Calculations on V_Li[0] (site 1 of 3) in Li₃RuO₄ (P2/c) (32-atom host supercell) with DFT (PBEsol) (remark: doubtful) yield a theoretical widest gap near the Fermi level of 0.406 eV.

Calculations on Si_Zn in sanmartinite (ZnWO₄) (1 of 4 replaced) with PBEsol0 yield a theoretical widest gap near the Fermi level of 2.817 eV, a theoretical gap between filled and empty levels of 1.985 eV, a net spin moment of the cell of 2 μB and a largest spin moment on one atom of 0.464 μB.

With hybrid DFT (HSE06), we obtain for Bi substituting for Cu in stannite Cu2CdSiTe4 (I-42m) (1 in 8) a theoretical widest gap near the Fermi level of 0.791 eV and a theoretical gap between filled and empty levels of 0.000 eV.

Calculations on Ca₂Ga₂O₅ (Ima2) with M05-2X yield a theoretical widest gap near the Fermi level of 7.590 eV and a theoretical gap between filled and empty levels of 7.590 eV.

Calculations on GaAl4P4As (I-4) with BLYP yield a theoretical widest gap near the Fermi level of 1.815 eV and a theoretical gap between filled and empty levels of 1.815 eV.

With r²SCAN+rVV10, we obtain for Fe_Rh in K₄RhO₅ (I4) (1 of 4 replaced) a theoretical widest gap near the Fermi level of 0.741 eV and a theoretical gap between filled and empty levels of 0.741 eV.

With HISS, we obtain for V_Te[0] (site 7 of 10) in Nb₃Te₅ (P1) (32-atom host supercell) (remark: doubtful) a theoretical widest gap near the Fermi level of 0.306 eV and a theoretical gap between filled and empty levels of 0.306 eV.

With evGW0@r²SCAN, we obtain for CsLi2H3O3 (P21/m) a theoretical widest gap near the Fermi level of 7.460 eV and a theoretical gap between filled and empty levels of 7.460 eV.